Simulation summary

Compound	Space group	Functional	Remark	Bulk modulus K [GPa]
Hg2Li2RbCsTe4	Cmm2, No. 35	PET-MAD-S 1.6 (machine-learned potential)	-	15
Hf2PtPd	Cmmm	MACE-MPA-0 (machine-learned potential)	-	154
ZnCuZrMg	F-43m, No. 216	PET-MAD-S 1.6 (machine-learned potential)	-	96
In3AlAs3Bi	R3m, No. 160	PET-MAD-S 1.6 (machine-learned potential)	-	52
Be3CdS3Se	Pmm2, No. 25	PBEsol+D3(BJ)-ATM	-	86
ZnBa2SeO6	Fm-3m, No. 225	HSE06	-	133
ZnAsP	Cm	PBEsol	-	76
Cu2Pt4Sc2B	I4/mmm, No. 139	SevenNet-0 (machine-learned potential)	doubtful: the cell is unstable against strain in DFT	169
CdZn3S2Te2	R3m	PET-OMAD-S+D3(BJ) (machine-learned potential)	-	59
Ti4N	Cmmm, No. 65	MACE-MPA-0 (machine-learned potential)	-	149
MnCr3Ta2	R-3m, No. 166	MACE-MPA-0 (machine-learned potential)	-	236
TiTa2	I4/mmm, No. 139	r²SCAN	-	160